## NiCu5Al4 (Cm), neutral aluminum antisite on the copper site (next to 6 Al, 4 Cu and 2 Ni), 30-atom supercell, elemental reference states
hybrid DFT (HSE06) results
remark: doubtful: it includes the strain energy of another functional's geometry
defect formation energy: 0.08 eV

## YSc2N3 (Cmcm), Si substituting for N (next to 2 Sc and 3 Y), 1 in 18
r2SCAN+D3(BJ) results
substitution energy: 6.61 eV

## HfTaSSe3 (P3m1), neutral missing hafnium atom, 24-atom host supercell
DFT (LDA) results
density of states within about 0.4 eV of the Fermi level: 0.641 states/eV per atom

## Sr2PtZn (P2_1/m)
vdW-DF2 results
remark: doubtful: it includes the strain energy of another functional's geometry
energy of formation: -0.81 eV/atom

## MgFe3C (Pm-3m)
DFT (r2SCAN) results
density of states within about 0.4 eV of the Fermi level: 0.814 states/eV per atom
spin polarisation near the Fermi level: -59.35 %
largest spin moment on one atom: 2.429 μB

## L12 VCo3, zinc-for-vanadium substitution, 1-in-8 replacement
DFT (r2SCAN) results
density of states within about 0.4 eV of the Fermi level: 0.961 states/eV per atom

## IrIn3 (Cmcm), (010)-oriented surface, 9.6-Å-thick slab
optPBE-vdW results
work function: 4.15 eV

## Fe3Sn (Pm-3m), (111)-oriented surface, 8.6-Å-thick slab
DFT-PBEsol results
net moment: 1.75 μB/atom

## cubic BZO (Pm-3m), iridium-for-zirconium substitution, 1-in-8 replacement
DFT (LDA) results
net spin moment of the cell: 0.998 μB
largest spin moment on one atom: 0.582 μB

## cubic gallium antimonide, zirconium-for-gallium substitution, 1-in-16 replacement
DFT-PBEsol results
remark: doubtful: the moment doesn't fit the electron count, so bands are partly filled on this k-mesh
net spin moment of the cell: 0.780 μB
largest spin moment on one atom: 0.392 μB

## Cd2SSe (R3m)
hybrid DFT (HSE06) results
calculated widest gap near the Fermi level: 1.562 eV
calculated gap between filled and empty levels: 1.562 eV

## LaAlB2O6 (R-3), titanium-for-lanthanum substitution, 1-in-4 replacement
DFT-PBEsol results
calculated widest gap near the Fermi level: 3.060 eV
calculated gap between filled and empty levels: 0.000 eV

## SrNiAl2 (R-3m), (11-20) surface, 12.5 Å film
DFT (LDA) results
density of states within about 0.2 eV of the Fermi level: 0.736 states/eV per atom

## SnGe (P-4m2), Sb substituting for Ge (next to 2 Ge and 2 Sn), 1 in 16
MACE-MPA-0 (machine-learned potential) results
substitution energy: 0.12 eV

## V7Rh (I4/mmm), (100)-oriented surface, 10.4-Å-thick slab
DFT-PBEsol results
calculated band gap: 0.00 eV

## dinickel silicide (Ni2Si) (Fm-3m)
DFT-PBEsol results
energy of formation: -0.43 eV/atom
experimental value: Ni2Si (Pnma): formation enthalpy = -140.7 kJ/mol (298 K)